Computed values

1. In₆Ga₄P₆SbAs₃ (#6): rSCAN (remark: doubtful: so small a gap may close between the k-points) calculated band gap 0.02 eV
2. HfPt₂SSe₅ (#8), sheet, 2 layers: PBE+D3(BJ) (remark: doubtful: the cells may differ in a second way, such as a distortion that only some of them made, so their differences needn't come from the stated change) calculated band gap 0.57 eV
3. Co2Cu3 (Immm): DFT (PBEsol) calculated band gap 0.00 eV
4. SnGeSe₂ (#26): LDA (VWN) calculated band gap 0.54 eV
5. (0001)-oriented β-Si₃N₄ surface, 4.4 Å film: HSE06 hybrid DFT calculated band gap 2.40 eV; vs experiment: bulk Si3N4 (amorphous): band gap 5.0 eV (298 K)
6. GaScAl₂O₆ (#146): RPBE calculated band gap 4.86 eV
7. HfTa2NbO8 (Imm2), (010) surface, 7.0 Å film: r2SCAN meta-GGA calculated band gap 0.00 eV
8. (101̄0)-oriented Ca₂PbF₆ surface (#164), 3.5 Å film: PBE0@PBE calculated band gap 6.26 eV
9. (110)-oriented YAuPb surface (#216), 4.8 Å film: DFT (PBEsol) calculated band gap 0.38 eV
10. rock-salt ScN (Fm-3m), (001) surface, 8.9 Å film: DFT (PBE) (remark: doubtful: so small a gap may close between the k-points) calculated band gap 0.05 eV; vs experiment: bulk ScN (Fm-3m): band gap 0.9 eV
11. (101̄0)-oriented LaNiZn surface (#189), 12.3 Å film: DFT (PBEsol) calculated band gap 0.00 eV
12. MgO, (110) film, about 10 Å thick, with Zn for the outermost Mg: HSE06 hybrid DFT calculated band gap 2.65 eV
13. InGaSe₂ (#186), sheet, 1 layer: PBE+D3(BJ) calculated band gap 1.60 eV
14. (010)-oriented Ga₂AlNP₂ surface (#8), 5.5 Å film: PBE0@PBE calculated band gap 2.32 eV
15. SnSiC2 (P-4m2): GW (G0W0@PBE) calculated band gap 1.67 eV
16. Ru₅Rh₂ (#12): DFT (PBEsol) calculated band gap 0.00 eV
17. MgCuAg (#74): DFT-LDA calculated band gap 0.00 eV
18. MgZnSe2 (P63mc), (10-10) surface, 10.8 Å film: DFT (PBE) calculated band gap 1.76 eV
19. (010)-oriented WMoO₄ surface (#65), 7.0 Å film: r2SCAN meta-GGA calculated band gap 0.00 eV
20. Y₂ScAl₂In₃N₈ (#35): optB88-vdW calculated band gap 0.25 eV
21. Sr2HfZrO6 (Pmna): HSE06@PBE calculated band gap 5.64 eV
22. (112̄0)-oriented Ga₂NAs surface (#156), 7.3 Å film: PBE+D3(BJ) calculated band gap 0.58 eV
23. (100)-oriented B₃NP₂ surface (#44), 6.0 Å film: HSE06 hybrid DFT calculated band gap 1.85 eV
24. (100)-oriented GeSiO₄ surface (#4), 8.8 Å film: HSE06@PBE calculated band gap 5.96 eV